Simulation summary

Task: estimate the DFT-PBEsol result for IrPtNi6Si8 (Pm, monoclinic).
Answer: lattice constant a 5.197 Å, lattice parameter b 3.389 Å, cell length c 11.41 Å, mass per unit volume 7.968 g/cm3, average nearest-neighbour interatomic distance 2.295 Å and β (conventional cell) 90.14 degrees

Task: estimate the PBE+U result for Na6Cr6NiO14 (R-3, rhombohedral).
Answer: volume 11.0 Å³/atom

Q: What does DFT (LDA) give for In2GaAl2Sb5 (Imm2, orthorhombic)?
A: The calculated electronic band gap is 0.43 eV.

Q: What does DFT-r2SCAN give for Si2C3 (I-4m2, tetragonal) (+1.2% [001] uniaxial strain)?
A: The lattice constant a is 2.965 Å, the cell length c is 21.57 Å, the mass per unit volume is 3.231 g/cm3, the average nearest-neighbour interatomic distance is 1.820 Å, the minimum distance from Si to its nearest neighbors is 1.858 Å and the longest Si bond length in the first coordination shell is 1.864 Å.

Task: estimate the DFT-PBE result for In4NP2As (R3m).
Answer: lattice constant a 4.097 Å, cell length c 40.46 Å, mass per unit volume 5.169 g/cm3 and average nearest-neighbour interatomic distance 2.451 Å

Q: What does PET-OMat-S (machine-learned potential) give for TaNbCo4 (R-3m)?
A: The Hill-averaged shear modulus GH is 114.7 GPa, the Young's modulus (Voigt–Reuss–Hill average) is 291.1 GPa, the elastic constant C11 is 370.9 GPa, the elastic constant C12 is 134.9 GPa, the elastic constant C13 is 123.9 GPa and the elastic constant C33 is 382.3 GPa.

Task: estimate the EAM (force field) result for Fe2PtPdNi8 (P2/m).
Answer: compression modulus 174 GPa

Q: What does DFT-PBE give for Ni4MnC2Si (I4/mcm, tetragonal)?
A: The enthalpy of formation is 0.14 eV atom⁻¹.

Q: What does PET-OMAD-S (machine-learned potential) give for Sc3InAl2N6 (P3m1, trigonal)?
A: The compression modulus is 214 GPa.

Q: What does DFT-PBEsol give for CuAl2-type Zr2Rh?
A: The enthalpy of formation is -0.57 eV atom⁻¹.

Q: What does PET-MAD-S 1.6 (machine-learned potential) give for BaMgF2I2 (Cm)?
A: The lowest ω_opt(Γ) (< 0 if imaginary) is 34.95 cm⁻¹.

Task: estimate the rev-vdW-DF2 result for Sc2Ge2Te5 (P-3m1, trigonal) (-2.4% isotropic strain within the (0001) plane).
Answer: volume 27.6 Å³/atom